Relaxed structures from a DFT study of these cases:
- C on O's site with added H near the interface of amorphous Al2O3 on β-Ga2O3(-201)
- C on O's site near the interface of amorphous Al2O3 on β-Ga2O3(-201)

They can include metastable forms and reference structures, such as a clean host or a free molecule. Learned potentials proposed many of the starting structures, and made any amorphous part.

A periodic cell (Al48CGa60HO161, charge +5), relaxed in HSE06:
271
Lattice="10.5862 0 0 0.3246 10.5813 0 0 0 25.3893" pbc="T T T"
Al 0.54 9.908 0.001
Ga 6.033 8.639 0.135
Ga 3.749 6.625 0.211
Ga 9.972 2.228 0.306
Ga 7.913 0.103 0.385
Ga 1.769 4.212 0.359
O 3.445 4.822 0.8
O 5.507 6.906 0.798
O 1.081 2.647 1.035
O 7.677 9.046 1.028
O 9.668 0.444 1.141
O 6.277 3.98 1.135
O 0.483 5.47 1.061
O 4.831 9.909 1.096
O 6.74 1.387 1.234
O 3.952 1.872 1.203
O 8.449 6.063 1.153
O 2.668 7.652 1.27
O 10.533 8.467 1.308
O 1.915 10.4 1.297
O 8.88 3.338 1.382
Ga 4.397 3.721 2.012
Ga 6.51 5.833 1.998
Ga 3.254 9.242 2.136
Ga 2.14 1.571 2.192
Ga 1.083 7.147 2.195
Ga 8.748 7.993 2.176
Ga 5.125 0.723 2.352
Ga 7.347 2.85 2.424
Ga 9.408 4.913 2.474
Ga 10.89 10.08 2.592
O 4.986 5.246 3.129
O 7.173 7.319 3.143
O 5.559 2.475 3.235
O 2.845 3.166 3.178
O 9.92 6.683 3.238
O 3.378 0.372 3.285
O 7.698 4.566 3.362
O 2.099 6.01 3.403
O 4.323 8.167 3.402
O 1.529 8.807 3.38
O 0.671 1.047 3.462
O 9.305 9.432 3.461
O 6.475 10.246 3.549
O 8.331 1.757 3.644
O 10.545 3.897 3.558
Ga 3.815 6.469 3.872
Ga 1.688 4.328 3.986
Ga 6.027 8.497 3.962
Ga 7.831 0.073 4.146
Ga 10.047 2.227 4.105
Ga 5.388 2.6 4.999
Ga 3.186 0.522 5.115
Ga 9.739 6.869 5.084
Ga 7.536 4.733 5.188
Ga 1.373 8.944 5.196
O 9.229 5.203 5.714
O 0.818 7.285 5.72
O 3.044 9.45 5.74
O 4.874 1.018 5.804
O 3.659 6.584 5.809
O 2.04 1.697 5.945
O 6.972 3.068 5.854
O 1.503 4.481 5.874
O 6.404 5.951 5.917
O 8.603 8.034 5.944
O 5.863 8.684 5.869
O 7.639 0.274 6.026
O 9.851 2.366 5.968
O 10.778 10.136 5.98
O 4.362 3.676 6.14
Ga 0.494 1.096 6.937
Ga 10.23 4.152 6.941
Ga 4.825 5.502 6.911
Ga 1.861 6.235 6.884
Ga 7.067 7.445 6.926
Ga 4.058 8.359 6.897
Ga 6.242 10.35 6.876
Ga 8.165 1.994 6.964
Ga 2.526 3.257 6.952
Ga 9.238 9.542 6.972
Ga 5.218 2.824 7.708
O 0.829 2.902 7.944
O 3.062 5.045 7.917
O 5.25 7.159 7.941
O 2.504 7.768 7.921
O 4.708 9.902 7.937
O 9.284 0.748 7.99
O 8.678 3.55 7.993
O 0.326 5.639 7.982
O 7.446 9.205 7.971
O 1.518 0.069 8.228
O 6.449 1.539 8.198
O 3.58 2.248 8.238
O 5.814 4.446 8.24
O 8.046 6.391 8.25
O 10.24 8.501 8.237
Ga 3.229 0.513 8.696
Ga 1.363 8.947 8.741
Ga 7.53 4.722 8.817
Ga 9.754 6.817 8.789
Ga 2.856 5.236 9.747
Ga 9.255 0.842 9.834
Ga 0.662 3.095 9.771
Ga 5.111 7.205 9.789
Ga 7.365 9.218 9.819
Ga 6.325 1.63 10.159
O 2.333 3.581 10.334
O 0.306 1.397 10.388
O 4.522 5.599 10.44
O 6.783 7.607 10.427
O 8.986 9.801 10.412
O 3.926 8.398 10.522
O 6.179 10.483 10.527
O 3.231 0.658 10.605
O 8.049 2.061 10.577
O 10.105 4.28 10.567
O 1.726 6.372 10.644
O 1.205 9.132 10.602
O 7.343 4.717 10.725
O 9.564 6.996 10.663
O 5.112 2.841 10.81
Ga 3.346 2.447 11.37
Ga 4.599 9.845 11.474
Ga 1.256 0.285 11.643
Ga 8.675 3.655 11.622
Ga 5.594 4.566 11.613
Ga 10.725 5.804 11.647
Ga 2.358 7.91 11.606
Ga 9.995 8.755 11.684
Ga 7.796 6.679 11.813
O 1.975 1.865 12.545
O 2.832 9.662 12.584
O 10.612 10.336 12.601
O 6.179 6.062 12.673
O 0.605 7.564 12.749
O 8.403 8.258 12.658
O 9.552 2.53 12.809
O 3.914 4.078 12.762
O 1.121 4.68 12.8
O 8.962 5.41 12.781
O 5.675 9.049 12.779
O 3.399 6.949 12.921
O 6.669 3.179 13.09
Ga 8.861 0.812 13.236
Ga 0.694 2.952 13.347
Ga 7.388 9.7 13.348
O 5.018 1.682 13.421
Ga 2.655 5.386 13.446
Ga 5.134 7.388 13.438
H 4.115 3.437 13.458
C 6.058 2.349 13.765
Al 2.69 9.811 14.351
Al 0.417 7.766 14.539
Al 8.931 5.594 14.624
O 4.295 10.18 14.892
O 1.253 0.362 15.082
O 9.056 1.046 15.124
O 6.322 2.111 15.066
O 10.593 6.122 15.072
O 2.023 8.341 15.098
O 0.656 2.991 15.161
O 2.577 5.183 15.244
O 7.042 9.844 15.233
Al 4.615 1.18 15.292
O 7.929 6.931 15.275
O 5.242 7.56 15.267
O 9.9 8.893 15.349
O 8.476 4.08 15.386
O 3.43 2.479 15.524
O 5.488 4.759 15.712
Al 3.818 4.191 16.028
Al 10.59 10.461 16.018
Al 7.505 0.774 16.079
Al 1.708 1.802 16.1
Al 6.391 6.478 16.119
Al 5.412 9.206 16.107
Al 9.611 2.83 16.159
Al 1.113 5.402 16.349
Al 6.923 3.827 16.524
Al 8.509 8.356 16.473
O 5.184 0.463 16.886
Al 2.23 8.435 16.908
O 10.609 1.478 17.023
O 7.924 2.334 17.038
O 10.588 4.26 17.216
O 8.611 10.202 17.239
O 7.221 5.456 17.307
O 1.455 6.884 17.306
O 6.679 8.14 17.307
O 3.847 9.084 17.261
O 0.928 9.565 17.415
O 2.37 1.1 17.632
O 3.079 4.321 17.572
O 9.367 7.274 17.732
Al 3.777 0.141 17.99
O 5.804 3.504 18.112
Al 0.697 0.51 18.437
Al 8.448 5.919 18.428
Al 0.405 7.42 18.735
Al 4.26 4.071 18.779
Al 8.054 0.346 18.895
Al 10.418 4.058 18.943
O 8.637 4.203 19.116
Al 6.729 8.185 19.149
Al 7.129 3.286 19.32
O 9.638 0.794 19.463
O 6.878 1.55 19.514
O 10.724 5.743 19.555
O 4.384 0.28 19.666
O 4.45 5.521 19.719
O 2.193 7.786 19.652
O 5.024 8.236 19.719
O 7.805 9.462 19.75
O 0.719 2.826 19.787
O 7.605 6.717 19.762
O 1.378 0.053 19.971
O 3.766 2.851 20
O 10.408 8.539 19.98
Al 3.711 7.064 20.141
Al 5.231 1.745 20.282
Al 2.169 3.017 20.771
O 6.199 3.698 20.836
Al 4.465 9.555 20.821
Al 0.163 1.205 20.932
Al 1.377 9.032 20.854
Al 9.165 9.339 21.045
Al 5.235 5.267 21.341
Al 0.46 5.758 21.307
Al 8.118 6.388 21.45
O 1.847 4.624 21.584
O 9.383 5.144 21.85
O 4.211 6.772 21.842
O 3.003 9.313 21.814
O 1.714 1.794 21.921
O 10.657 10.203 21.87
O 5.49 1.416 21.992
O 0.993 7.255 22.022
O 8.763 7.897 22.041
O 6.546 6.179 22.137
O 5.659 9.241 22.066
O 9.597 2.14 22.154
O 8.24 10.491 22.256
O 4.441 4.244 22.593
Al 6.589 10.564 22.749
Al 5.761 3.036 22.768
Al 9.028 3.649 22.899
Al 5.584 7.587 22.862
Al 2.825 4.72 23.098
Al 9.34 0.602 23.191
O 7.319 3.637 23.464
Al 3.182 9.352 23.598
Al 1.845 1.686 23.658
Al 1.078 7.294 23.752
Al 8.717 8.175 23.795
O 6.996 7.911 24.029
O 3.143 0.485 24.086
O 2.197 3.38 24.086
O 2.331 6.064 24.18
O 4.363 8.119 24.206
O 0.328 0.985 24.309
O 9.971 6.949 24.283
O 1.599 8.889 24.271
O 5.382 2.382 24.399
O 9.873 4.043 24.42
O 9.491 9.675 24.38
O 6.286 10.453 24.493
O 8.352 1.617 24.63
Al 4.577 0.942 25.11
Al 6.93 2.832 25.14
Al 9.663 5.557 25.313

A periodic cell (Al48CGa60HO161, charge +4, net moment 1 μB), relaxed in HSE06:
271
Lattice="10.5862 0 0 0.3246 10.5813 0 0 0 25.3893" pbc="T T T"
Al 0.49 9.907 0.002
Ga 5.973 8.66 0.14
Ga 3.69 6.613 0.246
Ga 9.897 2.216 0.315
Ga 7.833 0.13 0.392
Ga 1.711 4.198 0.406
O 3.385 4.822 0.804
O 5.453 6.915 0.766
O 0.999 2.63 1.017
O 7.644 9.043 0.984
O 9.605 0.445 1.121
O 0.442 5.477 1.057
O 8.42 6.085 1.124
O 4.788 9.941 1.082
O 6.676 1.418 1.24
O 3.898 1.892 1.22
O 8.693 3.347 1.248
O 6.176 4.017 1.192
O 2.608 7.675 1.253
O 10.49 8.474 1.282
O 1.855 10.407 1.28
Ga 6.42 5.852 2.02
Ga 4.332 3.736 2.075
Ga 3.208 9.259 2.136
Ga 2.072 1.576 2.199
Ga 1.033 7.169 2.212
Ga 8.692 8.004 2.171
Ga 5.05 0.768 2.41
Ga 7.238 2.871 2.491
Ga 9.332 4.941 2.452
Ga 10.833 10.088 2.59
O 2.733 3.191 3.124
O 4.908 5.292 3.129
O 7.105 7.337 3.115
O 9.868 6.699 3.23
O 3.299 0.364 3.268
O 5.484 2.49 3.324
O 7.654 4.602 3.339
O 0.61 1.057 3.444
O 2.041 6.021 3.404
O 4.268 8.17 3.388
O 1.472 8.816 3.373
O 9.246 9.438 3.424
O 10.478 3.892 3.486
O 6.442 10.23 3.484
O 8.313 1.747 3.571
Ga 3.748 6.486 3.924
Ga 1.613 4.342 4.002
Ga 5.967 8.512 3.978
Ga 7.775 0.084 4.123
Ga 9.995 2.237 4.117
Ga 3.149 0.505 5.117
Ga 9.708 6.871 5.091
Ga 5.33 2.629 5.169
Ga 7.516 4.752 5.183
Ga 1.33 8.95 5.2
O 4.837 0.951 5.71
O 7.017 3.075 5.741
O 9.215 5.2 5.699
O 0.788 7.289 5.721
O 3.004 9.431 5.733
O 3.609 6.601 5.833
O 2.018 1.696 5.932
O 4.184 3.819 5.931
O 1.436 4.474 5.872
O 6.363 5.941 5.924
O 8.56 8.031 5.929
O 5.813 8.696 5.864
O 7.629 0.249 5.969
O 9.822 2.381 5.961
O 10.741 10.154 5.95
Ga 0.453 1.125 6.925
Ga 2.615 3.245 6.906
Ga 10.238 4.13 6.93
Ga 4.789 5.383 6.885
Ga 1.845 6.228 6.886
Ga 6.992 7.477 6.908
Ga 4.038 8.347 6.89
Ga 9.177 9.578 6.926
Ga 6.195 10.465 6.936
Ga 8.048 2.01 6.97
O 0.86 2.899 7.938
O 3.027 5.019 7.924
O 5.202 7.126 7.927
O 2.47 7.768 7.948
O 9.249 0.769 7.96
O 6.484 1.437 8.01
O 8.672 3.55 7.996
O 0.301 5.647 7.963
O 7.394 9.211 7.952
O 4.657 9.878 7.964
O 1.463 0.075 8.193
O 3.631 2.206 8.208
O 5.806 4.348 8.211
O 8.003 6.411 8.21
O 10.185 8.541 8.21
Ga 3.168 0.499 8.707
Ga 5.318 2.666 8.697
Ga 7.509 4.74 8.748
Ga 9.716 6.84 8.697
Ga 1.31 8.966 8.703
Ga 9.124 0.897 9.784
Ga 0.71 3.048 9.768
Ga 2.832 5.185 9.75
Ga 5.04 7.285 9.757
Ga 7.28 9.293 9.789
O 0.199 1.395 10.378
O 2.378 3.519 10.393
O 4.502 5.638 10.375
O 6.738 7.644 10.373
O 8.9 9.849 10.424
O 10.116 4.247 10.532
O 3.035 0.643 10.574
O 5.236 2.81 10.64
O 1.722 6.365 10.633
O 9.566 6.998 10.579
O 1.149 9.142 10.59
O 6.11 10.47 10.613
O 7.968 2.046 10.679
O 7.33 4.797 10.679
O 3.933 8.438 10.657
Ga 6.322 1.44 11.421
Ga 1.235 0.315 11.564
Ga 3.407 2.402 11.573
Ga 8.642 3.635 11.567
Ga 5.496 4.615 11.582
Ga 10.727 5.776 11.554
Ga 7.783 6.597 11.569
Ga 2.325 7.915 11.605
Ga 9.993 8.78 11.583
Ga 4.552 9.961 11.641
O 8.454 8.158 12.55
O 4.55 1.145 12.611
O 1.897 1.819 12.6
O 2.759 9.643 12.622
O 10.481 10.377 12.588
O 4.031 3.977 12.661
O 8.991 5.449 12.658
O 6.184 6.036 12.662
O 0.584 7.641 12.725
O 9.669 2.655 12.81
O 1.116 4.726 12.807
O 3.298 6.883 12.94
O 5.693 8.869 12.911
O 7.102 3.124 13.094
Ga 8.995 1.017 13.287
Ga 2.784 5.185 13.313
C 7.048 1.827 13.357
Ga 0.764 3.016 13.356
Ga 4.995 7.25 13.407
Ga 7.313 8.608 13.817
Al 4.548 1.266 14.384
H 8.146 3.652 14.354
Al 9.002 5.732 14.414
Al 2.71 9.81 14.366
O 6.347 1.536 14.545
Al 0.459 7.835 14.501
O 4.342 10.237 14.873
O 8.69 4.085 15.049
O 10.581 6.205 15.046
O 7.823 6.983 14.985
O 1.263 0.345 15.108
O 2.054 8.353 15.125
O 9.055 1.041 15.159
O 0.727 2.982 15.19
O 2.588 5.135 15.171
O 3.518 2.401 15.306
O 5.242 7.55 15.269
O 7.226 9.577 15.342
O 9.908 8.918 15.373
O 5.501 4.729 15.811
Al 3.816 4.097 15.893
Al 1.817 1.782 16.049
Al 10.6 10.49 16.033
Al 7.265 0.767 16.087
Al 9.654 2.787 16.109
Al 6.431 6.508 16.097
Al 5.41 9.247 16.093
Al 1.114 5.42 16.258
Al 8.506 8.569 16.587
O 7.784 2.455 16.777
Al 6.755 3.893 16.802
O 5.482 0.326 16.941
Al 2.262 8.447 16.923
O 10.627 1.496 17.042
O 7.464 5.475 17.128
O 10.507 4.318 17.153
O 3.885 9.135 17.221
O 1.482 6.872 17.287
O 6.721 8.044 17.325
O 8.597 10.321 17.278
O 0.947 9.572 17.444
O 3.126 4.144 17.475
O 2.458 1.115 17.592
O 9.378 7.378 17.708
Al 3.933 0.208 17.891
O 5.856 3.664 18.321
Al 0.743 0.55 18.436
Al 8.552 5.962 18.415
Al 0.421 7.497 18.704
Al 4.197 4.091 18.795
Al 10.417 4.07 18.893
Al 8.027 0.378 18.952
O 8.634 4.196 19.098
Al 6.712 8.169 19.159
O 9.619 0.854 19.47
O 10.648 5.786 19.505
O 4.397 0.312 19.634
O 6.875 1.629 19.551
Al 7.151 3.37 19.555
O 2.167 7.836 19.613
O 0.745 2.872 19.738
O 4.346 5.534 19.742
O 7.604 6.691 19.729
O 5 8.247 19.702
O 7.779 9.466 19.744
O 1.36 0.102 19.985
O 3.759 2.876 20.034
O 10.386 8.576 19.972
Al 3.665 7.105 20.153
Al 5.201 1.754 20.319
Al 2.143 3.046 20.794
Al 4.445 9.588 20.794
Al 0.126 1.227 20.946
Al 1.345 9.075 20.864
O 6.203 3.783 20.979
Al 9.142 9.349 21.063
Al 0.407 5.786 21.286
Al 5.162 5.317 21.389
Al 8.075 6.406 21.451
O 1.801 4.656 21.583
O 9.338 5.159 21.821
O 4.164 6.827 21.841
O 2.984 9.347 21.794
O 1.664 1.831 21.933
O 10.631 10.222 21.863
O 5.476 1.473 22.021
O 0.965 7.282 21.99
O 8.731 7.909 22.038
O 5.644 9.294 22.034
O 9.548 2.17 22.136
O 6.491 6.25 22.112
O 8.212 10.521 22.224
O 4.387 4.285 22.634
Al 6.245 0.022 22.761
Al 5.743 3.096 22.847
Al 9 3.672 22.922
Al 5.545 7.654 22.867
Al 2.762 4.74 23.13
Al 9.297 0.621 23.206
O 7.309 3.708 23.526
Al 3.155 9.402 23.599
Al 1.803 1.71 23.683
Al 1.053 7.327 23.733
Al 8.679 8.184 23.811
O 6.955 7.945 24.015
O 3.127 0.533 24.082
O 2.143 3.402 24.102
O 2.308 6.114 24.163
O 4.34 8.188 24.185
O 1.565 8.925 24.238
O 0.284 0.996 24.292
O 9.948 6.96 24.254
O 9.464 9.68 24.349
O 9.882 4.078 24.395
O 5.391 2.422 24.451
O 6.266 10.483 24.492
O 8.309 1.605 24.594
Al 4.567 0.975 25.15
Al 6.947 2.894 25.236
Al 9.641 5.577 25.302

A periodic cell (Al48CGa60HO161, charge +3), relaxed in HSE06:
271
Lattice="10.5862 0 0 0.3246 10.5813 0 0 0 25.3893" pbc="T T T"
Al 0.495 9.91 0.003
Ga 5.979 8.664 0.134
Ga 3.698 6.62 0.243
Ga 9.904 2.224 0.316
Ga 7.845 0.13 0.393
Ga 1.722 4.205 0.402
O 3.397 4.826 0.802
O 5.462 6.918 0.766
O 1.012 2.633 1.013
O 7.648 9.047 0.985
O 9.613 0.45 1.125
O 0.449 5.479 1.056
O 8.423 6.088 1.127
O 4.792 9.945 1.081
O 6.684 1.423 1.232
O 3.907 1.895 1.217
O 6.192 4.013 1.178
O 8.731 3.356 1.281
O 2.615 7.678 1.256
O 10.496 8.477 1.286
O 1.861 10.41 1.282
Ga 6.436 5.856 2.017
Ga 4.342 3.739 2.074
Ga 3.213 9.263 2.139
Ga 2.077 1.581 2.2
Ga 1.039 7.174 2.218
Ga 8.699 8.008 2.173
Ga 5.056 0.775 2.409
Ga 7.252 2.876 2.485
Ga 9.344 4.939 2.458
Ga 10.838 10.094 2.593
O 2.743 3.196 3.123
O 4.92 5.296 3.119
O 7.113 7.344 3.116
O 9.875 6.702 3.233
O 3.304 0.37 3.266
O 5.494 2.497 3.318
O 7.658 4.61 3.339
O 0.614 1.065 3.444
O 2.054 6.022 3.4
O 4.279 8.174 3.383
O 1.476 8.821 3.376
O 9.251 9.443 3.424
O 10.491 3.896 3.498
O 6.452 10.235 3.477
O 8.321 1.749 3.571
Ga 3.76 6.489 3.923
Ga 1.625 4.347 4.01
Ga 5.975 8.518 3.981
Ga 7.781 0.089 4.131
Ga 10 2.243 4.126
Ga 3.147 0.517 5.118
Ga 9.707 6.88 5.098
Ga 5.335 2.637 5.169
Ga 7.519 4.759 5.186
Ga 1.327 8.961 5.208
O 4.841 0.957 5.695
O 7.025 3.08 5.734
O 9.22 5.205 5.698
O 0.792 7.292 5.712
O 3.008 9.438 5.721
O 3.62 6.607 5.825
O 2.012 1.708 5.926
O 4.185 3.831 5.917
O 1.44 4.484 5.875
O 6.367 5.952 5.918
O 8.557 8.042 5.929
O 5.819 8.706 5.861
O 10.732 10.165 5.948
O 7.629 0.257 5.971
O 9.82 2.39 5.968
Ga 0.446 1.135 6.935
Ga 2.619 3.254 6.907
Ga 10.234 4.142 6.947
Ga 4.797 5.388 6.887
Ga 1.845 6.234 6.886
Ga 6.995 7.483 6.919
Ga 4.043 8.354 6.883
Ga 9.173 9.587 6.943
Ga 6.196 10.479 6.938
Ga 8.044 2.025 6.984
O 0.859 2.908 7.943
O 3.034 5.027 7.915
O 5.216 7.139 7.918
O 2.473 7.773 7.925
O 9.237 0.781 7.971
O 6.476 1.453 8
O 8.67 3.567 8.006
O 0.299 5.659 7.969
O 7.391 9.229 7.96
O 4.656 9.89 7.951
O 1.461 0.069 8.171
O 3.639 2.206 8.184
O 5.816 4.348 8.203
O 8.006 6.414 8.214
O 10.188 8.534 8.2
Ga 3.16 0.506 8.696
Ga 5.315 2.673 8.723
Ga 9.713 6.845 8.73
Ga 1.314 8.96 8.706
Ga 7.506 4.751 8.785
Ga 2.841 5.196 9.743
Ga 9.105 0.921 9.805
Ga 0.718 3.046 9.78
Ga 5.07 7.323 9.752
Ga 7.28 9.343 9.804
O 4.518 5.669 10.332
O 0.192 1.392 10.363
O 2.394 3.523 10.363
O 6.761 7.684 10.386
O 8.924 9.85 10.421
O 3.007 0.653 10.548
O 5.21 2.847 10.639
O 10.144 4.245 10.577
O 1.746 6.351 10.65
O 9.575 6.99 10.606
O 3.939 8.474 10.604
O 1.17 9.1 10.568
O 6.126 10.557 10.616
O 7.946 2.094 10.676
O 7.338 4.81 10.705
Ga 1.241 0.296 11.55
Ga 6.319 1.516 11.48
Ga 3.372 2.436 11.597
Ga 8.668 3.655 11.584
Ga 5.481 4.684 11.568
Ga 10.751 5.792 11.615
Ga 2.374 7.905 11.604
Ga 10.008 8.745 11.598
Ga 4.523 10.005 11.614
Ga 7.788 6.662 11.676
O 4.395 1.137 12.631
O 1.827 1.844 12.563
O 6.199 6.085 12.65
O 8.458 8.175 12.629
O 2.765 9.621 12.61
O 10.633 10.288 12.586
O 4.038 4.011 12.653
O 9.008 5.443 12.716
O 0.616 7.565 12.715
O 9.52 2.52 12.842
O 1.131 4.682 12.821
O 5.698 9.03 12.829
O 3.408 6.903 12.924
Ga 8.928 0.745 13.247
C 6.565 2.285 13.324
Ga 0.644 2.975 13.344
O 7.082 3.41 13.308
Ga 2.796 5.228 13.331
Ga 7.449 9.566 13.336
Ga 5.129 7.381 13.414
Al 4.41 1.25 14.389
Al 2.67 9.78 14.354
O 6.154 1.791 14.506
H 8.116 3.691 14.48
Al 9.023 5.738 14.49
Al 0.47 7.809 14.483
O 4.298 10.211 14.885
O 10.631 6.185 15.05
O 1.217 0.292 15.124
O 9 1.044 15.147
O 8.722 4.094 15.143
O 2.06 8.313 15.115
O 0.67 2.931 15.176
O 2.583 5.128 15.181
O 7.942 6.913 15.238
O 3.42 2.381 15.326
O 5.249 7.526 15.267
O 9.922 8.892 15.332
O 7.178 9.621 15.251
O 5.465 4.659 15.808
Al 3.778 4.066 15.905
Al 1.749 1.739 16.048
Al 5.45 9.218 16.049
Al 7.268 0.702 16.11
Al 9.624 2.735 16.093
Al 6.428 6.487 16.114
Al 10.515 10.448 16.065
Al 1.127 5.41 16.282
Al 8.462 8.398 16.383
O 7.742 2.407 16.79
Al 6.688 3.833 16.823
O 5.482 0.32 16.927
Al 2.269 8.426 16.909
O 10.599 1.457 17.051
O 10.541 4.295 17.169
O 3.892 9.107 17.212
O 8.633 10.254 17.239
O 7.315 5.423 17.253
O 1.497 6.858 17.304
O 6.697 8.055 17.305
O 3.098 4.139 17.493
O 0.931 9.516 17.462
O 2.433 1.075 17.587
O 9.366 7.32 17.687
Al 3.927 0.177 17.859
O 5.805 3.553 18.348
Al 0.745 0.5 18.43
Al 8.518 5.935 18.411
Al 0.39 7.499 18.67
Al 4.173 4.066 18.806
Al 8.043 0.336 18.91
Al 10.425 4.068 18.898
O 8.639 4.175 19.11
Al 6.724 8.166 19.126
O 9.62 0.814 19.468
Al 7.158 3.333 19.55
O 10.666 5.776 19.515
O 4.393 0.293 19.611
O 6.9 1.589 19.561
O 2.18 7.829 19.633
O 4.359 5.515 19.741
O 7.608 6.695 19.736
O 5.014 8.231 19.701
O 7.781 9.456 19.742
O 0.728 2.859 19.765
O 1.362 0.088 19.991
O 10.386 8.56 19.973
O 3.746 2.859 20.054
Al 3.678 7.091 20.141
Al 5.204 1.731 20.286
Al 2.134 3.035 20.806
Al 4.444 9.574 20.779
Al 0.126 1.217 20.934
Al 1.353 9.053 20.856
O 6.219 3.774 20.979
Al 9.144 9.35 21.051
Al 0.416 5.787 21.28
Al 5.178 5.309 21.382
Al 8.083 6.409 21.446
O 1.805 4.651 21.59
O 9.344 5.162 21.83
O 4.174 6.817 21.837
O 2.99 9.344 21.796
O 1.659 1.818 21.943
O 10.628 10.217 21.866
O 5.472 1.462 22
O 0.968 7.279 22
O 8.737 7.911 22.039
O 5.638 9.287 22.031
O 9.546 2.165 22.138
O 6.502 6.243 22.119
O 8.21 10.513 22.234
O 4.396 4.283 22.631
Al 6.239 0.017 22.75
Al 5.745 3.083 22.821
Al 8.999 3.672 22.916
Al 5.549 7.647 22.859
Al 2.772 4.74 23.126
Al 9.301 0.617 23.2
O 7.306 3.694 23.521
Al 3.157 9.398 23.593
Al 1.804 1.708 23.687
Al 1.054 7.324 23.738
Al 8.683 8.189 23.805
O 6.959 7.946 24.013
O 3.123 0.527 24.087
O 2.151 3.403 24.102
O 2.311 6.11 24.168
O 4.341 8.18 24.185
O 1.569 8.922 24.244
O 0.285 0.996 24.298
O 9.948 6.962 24.261
O 5.381 2.411 24.43
O 9.875 4.074 24.399
O 9.467 9.682 24.356
O 6.262 10.479 24.485
O 8.313 1.611 24.603
Al 4.564 0.967 25.146
Al 6.929 2.88 25.217
Al 9.642 5.577 25.305
